Formula  Space group  Method  Remark  Result
RbNdTe2  R-3m  r2SCAN with spin–orbit coupling  -  undoped conductivity over relaxation time (a, 900 K) 0.0038 ×10¹⁸ per Ω m s; undoped conductivity over relaxation time (c, 900 K) 0.0012 ×10¹⁸ per Ω m s
InSnSe3  P-1  r2SCAN with spin–orbit coupling  The undoped crystal's own electrons and holes change the coefficient by 10 μV/K or more up to 10²¹ per cm³ at 300 K, up to 10²¹ at 600 K and up to 10²¹ at 900 K, and the second set's often at heavier doping and lower temperature too. Those values, of which some even have their sign reversed, hang on the overlap, and on giving electrons and holes the same relaxation time. r2SCAN can close a real gap. HSE06 gives these bands no gap  undoped conductivity over relaxation time (best conducting, 300 K) 230 ×10¹⁸ per Ω m s; undoped conductivity over relaxation time (best conducting, 600 K) 220 ×10¹⁸ per Ω m s; undoped conductivity over relaxation time (best conducting, 900 K) 220 ×10¹⁸ per Ω m s; undoped conductivity over relaxation time (second, 300 K) 42 ×10¹⁸ per Ω m s; undoped conductivity over relaxation time (second, 600 K) 41 ×10¹⁸ per Ω m s; undoped conductivity over relaxation time (second, 900 K) 40 ×10¹⁸ per Ω m s
LuIr3B2  P6/mmm  r2SCAN with spin–orbit coupling  The undoped crystal's own electrons and holes change the coefficient by 10 μV/K or more up to 10²¹ per cm³ at 300 K, up to 10²¹ at 600 K and up to 10²¹ at 900 K, and the second set's often at heavier doping and lower temperature too. Those values, of which some even have their sign reversed, hang on the overlap, and on giving electrons and holes the same relaxation time. r2SCAN can close a real gap  undoped conductivity over relaxation time (a, 300 K) 190 ×10¹⁸ per Ω m s; undoped conductivity over relaxation time (a, 600 K) 190 ×10¹⁸ per Ω m s; undoped conductivity over relaxation time (a, 900 K) 180 ×10¹⁸ per Ω m s; undoped conductivity over relaxation time (c, 300 K) 620 ×10¹⁸ per Ω m s; undoped conductivity over relaxation time (c, 600 K) 640 ×10¹⁸ per Ω m s; undoped conductivity over relaxation time (c, 900 K) 660 ×10¹⁸ per Ω m s
Cu3TaTe3Se  R3m  r2SCAN with spin–orbit coupling  The undoped crystal's own electrons and holes change the coefficient by 10 μV/K or more up to 10¹⁸ per cm³ at 900 K, and the second set's often at heavier doping and lower temperature too. Those values hang on the gap, and on giving electrons and holes the same relaxation time. r2SCAN usually makes a gap too narrow. HSE06 gives these bands a gap of 1.60 eV  undoped conductivity over relaxation time (600 K) 8.1e-05 ×10¹⁸ per Ω m s; undoped conductivity over relaxation time (900 K) 0.0062 ×10¹⁸ per Ω m s